Computed values

We ran PBEsol, on the structure from r2SCAN, of the electrons alone on trigonal Ca₃OC₂N₄ [P-3m1] and found that its refractive index in PBEsol is 1.884 and its birefringence in PBEsol is 0.385.